| crystal | space group | case | functional | remark | result |
|---|---|---|---|---|---|
| ordered ZnSe₀.₂₅S₀.₇₅ | #215 | C interstitial defect, atomically ordered alloy | HSE06 | - | distance from the C atom to its nearest neighbour, S (charge +3) 1.74 Å; distance from the C atom to its nearest neighbour, S (charge +2) 1.51 Å; distance from the C atom to its nearest neighbour, S (charge +1) 1.59 Å; distance from the C atom to its nearest neighbour, S (charge 0) 1.65 Å; distance from the C atom to its nearest neighbour, S (charge -1) 1.73 Å |
| reaction Rh(hfac)(CO)2* + H* → Rh(CO)2* + Hhfac* on Rh(111) | - | Hhfac: hexafluoroacetylacetone (enol), hfac: hexafluoroacetylacetonate | harmonic transition-state theory on RPBE//rev-vdW-DF2 | a ligand is bound by another atom than usual; the saddle is only one stage's, and another may be higher; DFT didn't follow the whole path | log10 of the backward rate constant in s⁻¹ (300 °C, per site at unit coverages) 7.7 |
| cassiterite (SnO₂) | - | Sn-site Hg, Q = 0, S = 1, pseudo-D2h symmetry | DD-PBE0 on HSE06 geometries | - | net spin on all the Hg atoms 0.44 electrons; net spin on all the O atoms 1.57 electrons; net spin on all the Sn atoms -0.01 electrons |
| P21/c ZrO₂ with 6.25% of the cations replaced by Ga, charge-balanced by O vacancies at 1.56% site concentration | - | polar-phase (111) in-plane lattice, ε_∥ = +3%, this phase in its lowest-energy epitaxial orientation, single quasirandom Zr₃₀Ga₂O₆₃ supercell | HSE06 on r2SCAN+rVV10 geometries | not checked against measurements; the polar phase is strongly distorted | energy relative to the polar Pca21 film -18.5 meV per formula unit |
| bare TiN(100) | - | surface N atom (bonded to 5 Ti, and to Al of the adsorbate; level with the adsorbate-free surface's top heavy atom) beside the adsorbed product of the step AlCl3 → AlCl2* + Cl*, coverage 0.86 per nm² | r2SCAN on r2SCAN+rVV10 geometries | the product may have lower forms | Bader charge of N (ground state) -1.94 e; Bader charge of N (with the core hole, counting its charge) -1.58 e |
| wurtzite Al₀.₆₇Sc₀.₃₃N(0001) film sandwiched between two Mo(110) electrodes under short-circuit boundary conditions | - | 8 cation planes thick, ordered alloy with zigzag chains of the rarer cation, bcc Mo strained to fit the film, single domain, with Ga in place of all the outermost cations at its top interface, polarized toward the top interface | RPBE on r2SCAN+rVV10 geometries | not checked against measurements | shift of the top interface's electron barrier from the stoichiometric interface's 0.54 eV |
| amorphous In-Ga-Zn oxide (In:Ga:Zn = 5:1:3) | - | O atom (bonded to 3 In and 1 Zn; 3.43 Å from the defect) at an O vacancy with one H 2.5 Å away (charge -1; as H on metal; the missing O was bonded to 3 In and 1 Zn; the metals nearest to the vacant site are In at 1.6 Å, In at 1.8 Å, Zn at 2.7 Å, In at 2.7 Å and In at 3.3 Å) | HSE06 on r2SCAN geometries | such values missed their lab check; a learned potential made the glass; metals trap two of the electrons, and in HSE06 such forms are almost never as stable as charge +1 | quadrupole coupling C_Q of ¹⁷O 2.39 MHz |
| amorphous gallium-zinc oxide (1:1 Ga:Zn) | - | Zn atom (bonded to 4 O; 3.99 Å from the defect) at an O vacancy (charge 0; the missing O was bonded to 2 Ga and 1 Zn; nearest metals Ga at 1.5 Å, Ga at 1.7 Å, Zn at 2.5 Å, Ga at 3.5 Å and Ga at 3.8 Å) | LAK on r2SCAN geometries | such values missed their lab check; a learned potential made the glass | quadrupole coupling C_Q of ⁶⁷Zn 17.6 MHz |